formula & symmetry & system & functional & remark & result \\
\hline
non-crystalline HfSiO₄ & - & reaction Si-O + HCl → Si-Cl + H-O of one molecule with one Si-O bond, at a representative 1.65 Å Si–O bond, with the attacked Si coordinated by 4 O, and the leaving O by 1 Si and 2 Hf at 125° and 137° to that bond & r²SCAN+rVV10 & a learned potential made the glass & ZPVE contribution to the reactant-complex energy (w.r.t. the infinitely separated molecule and glass) 0.08 eV \\
bond-breaking step MoBr₄* → MoBr₃* + Br* on aluminum-precovered molybdenum (110), 14.3 Al nm⁻² & - & slab area 1.12 × 10⁻¹⁴ cm² per cell & rev-vdW-DF2 & this method missed its lab check on clean surfaces' barriers & TS energy vs. gas-phase reactant -3.59 eV \\
SiO₂ on pseudomorphic Si₀.₇₅Ge₀.₂₅(001) with the in-plane lattice constant of Si & - & Si dangling bond (backed by two Si and one Ge, a centre of the Pb family) near the interface, 0.9 Å into the Si0.75Ge0.25 from interface 1, total charge 0, reaction: Si-H + H2S → Si-SH + H2 & RPBE & one path at one site in one model; the reactants have a lower arrangement; not checked against measurements & ETS − EIS 1.05 eV \\
2-atom antimony cluster supported on β-Si₃N₄(10-10) bearing 4.5 NH₂ and 4.5 NH per square nanometre & - & most stable structure located, not reacted with the substrate & PBEsol & the same calculation in r2SCAN+rVV10 missed its lab check; may include a change of the surface itself & average adatom–adatom binding energy per atom of the cluster, isolated-adatom reference (positive = attractive) 1.48 eV; detachment energy of one atom to an isolated adatom 2.97 eV; binding energy per atom relative to free atoms (positive = bound) 2.04 eV \\
hydroxylated wz-ZnO(0001) (5.6 μ-OH nm⁻²) & - & surface Zn atom (bonded to 3 O, and to O of the adsorbate; 1.2 Å below the adsorbate-free surface's top heavy atom; one of 2 alike) beside intact adsorbed H2O2, surface concentration Γ = 0.92 nm⁻² & r²SCAN on r²SCAN+rVV10 geometries & the slab has an unscreened polarization field; at best metastable, as a reacted form is lower; a bond of the surface opens & Bader atomic charge q(Zn) in the electronic ground state 1.32 e; Zn Bader charge (core-hole state, incl. hole charge) 1.90 e; max–min spread in initial-state Zn 2p3/2 chemical shifts among like atoms 0.08 eV \\
a-Al₂O₃ functionalized with OH at 7.2 groups/nm² & - & C atom (bonded to H and 2 N; one of 2 alike) of intact adsorbed 1,2,4-triazole, surface concentration Γ = 0.90 nm⁻² & PBEsol ΔSCF on r²SCAN+rVV10 geometries & not checked against measurements; one small patch, and a learned potential made the glass; the surface is metastable, as it has a lower form; less sure, as electrons probably drifted into a level that the hole pulls down & core-level C 1s binding-energy shift (relative to C bonded to H and 2 N in gaseous triazole, a mean over 2 such atoms) -0.45 eV \\
rhenium (Re) & #194 & freestanding (10-10) thin film (t = 0.72 nm), 6 atomic layers, both surfaces Re-terminated and cleaved 0.80 Å above the next layer, T = 300 K, transport along [1-210] & r²SCAN & not checked against measurements & Sharvin conductance per unit width with EF shifted by -0.2 eV 14.0 G₀/nm; Sharvin conductance per unit width with EF shifted by -0.1 eV 13.1 G₀/nm; Sharvin conductance per unit width with EF shifted by +0.1 eV 11.8 G₀/nm; Sharvin conductance per unit width with EF shifted by +0.2 eV 11.8 G₀/nm \\
an N vacancy near the interface of Si3N4 on the polar faces of Al0.25Ga0.75N & - & 5.9 Å into the Al0.25Ga0.75N from interface 2, the N face, (000-1), of Al0.25Ga0.75N against Si3N4, at a site bonded to 2 Al + 2 Ga & r²SCAN & one site in one model; the same calculation in HSE06 missed its lab check & Et − Ev (+1/0), Al₀.₂₅Ga₀.₇₅N 2.73 eV \\